Calculated properties

At the r2SCAN meta-GGA level, BiRuSc4 in No. 15 shows a net magnetization of 0.1 Bohr magnetons per atom.

At the r²SCAN+U level, Fe2Sr3O5Cl2 in No. 139 shows a net magnetization of 0.0 Bohr magnetons per atom.

According to r2SCAN meta-GGA, IrCo2Ti in No. 123 has a net magnetization of 0.7 Bohr magnetons per atom.

At the r²SCAN+rVV10 level, LuGdBa3S6 in No. 167 shows a net magnetization of 0.6 Bohr magnetons per atom.

According to r²SCAN+rVV10, CuSnN2H12O6 in No. 2 has a net magnetization of 0.0 Bohr magnetons per atom.

At the r2SCAN meta-GGA level, Co3Zr2Y in No. 123 shows a net magnetization of 0.4 Bohr magnetons per atom.

At the r2SCAN meta-GGA level, Pd2CuNaF8 in No. 2 shows a net magnetization of 0.0 Bohr magnetons per atom.

At the r²SCAN+rVV10 level, PaInKCl6 in No. 163 shows a net magnetization of 0.1 Bohr magnetons per atom.

At the r²SCAN+U level, PuUY2O8 in No. 47 shows a net magnetization of 0.3 Bohr magnetons per atom.

According to r2SCAN meta-GGA, PdRh4Ti5 in No. 47 has a net magnetization of 0.0 Bohr magnetons per atom.

According to r2SCAN meta-GGA, Zn8Fe4La in No. 139 has a net magnetization of 0.0 Bohr magnetons per atom.

At the r2SCAN meta-GGA level, CsPdCr2O8 in P-3 shows a net magnetization of 0.0 Bohr magnetons per atom.